Simulation summary

RPBE//rev-vdW-DF2 predicts that the reaction Rh(acac)(cod)* → Rh(cyclo[CCH2CH2CHCHCH2CH2CH])(acac)* + H* on Rh(211) precovered with 11.2 B per nm² (1.78 nm² cell, acac: acetylacetonate, cod: 1,5-cyclooctadiene) has an apparent activation energy relative to the gas-phase reactant of 1.16 eV. rev-vdW-DF2 predicts that MoF5(ads) → MoF4(ads) + F(ads) on Mo(110) at a C2H5 precoverage of 3.6 nm⁻² (simulation cell of 1.12 nm² in the surface plane) (remark: this method missed its lab check on clean surfaces' barriers) has an apparent activation energy relative to the gas-phase reactant of -3.90 eV. optB88-vdW//rev-vdW-DF2 gives the reaction SiH(CH3)3* → Si(CH3)3* + H* on Ru(0001) precovered with 11.8 F per nm² (1.02 nm² cell) (remark: the same calculation in rev-vdW-DF2 missed its lab check on clean surfaces' barriers; the barrier may be too high, as the path starts above the reactants' lowest state; any barrier to entering the layer is left out) an apparent activation energy relative to the gas-phase reactant of 0.13 eV. RPBE//rev-vdW-DF2 predicts that the reaction Ir(acac)3* → Ir(acac)2* + acac* on Ir(111) precovered with 3.7 CH3 per nm² (1.61 nm² cell, acac: acetylacetonate) (remark: any barrier to entering the layer is left out; DFT didn't follow the whole path) has an apparent activation energy relative to the gas-phase reactant of 4.95 eV.